{"formula": "diamond cubic elemental silicon", "sg": "Fd-3m", "case": "pair made of Cu at an interstitial site and a substitutional Ge atom (Cu_i–Ge_Si), spin-1/2 center with charge 0 and roughly C_2v symmetry", "xc": "PBEsol on HSE06 geometries", "remark": "probably depends on the cell's size", "net spin on all the Cu atoms [electrons]": 0.09, "net spin on all the Ge atoms [electrons]": 0.01, "net spin on all the Si atoms [electrons]": 0.90}